Crystal	Case	Method	Remark	Result
polar orthorhombic (Pca21) Hf0.5Zr0.5O2 with Ba on 6.25% of the cation sites and compensating vacancies on 3.12% of the O sites	clamped to the polar phase's (111) plane at -2% biaxial strain, in its own lowest orientation, one quasi-random Hf15Zr15Ba2O62 cell	HSE06 on r2SCAN+rVV10 geometries	not checked against measurements	calculated energy band gap (counting any defect levels) 5.36 eV
Zn-Sn co-doped wurtzite AlN with 12.5% Zn and 12.5% Sn on the cation sites	stress-free, one quasi-random Al36Zn6Sn6N48 cell, lowest unconstrained path found for polarization reversal in 48 formula units	HSE06 on r2SCAN+rVV10 geometries	-	calculated energy band gap (at the transition state) 2.51 eV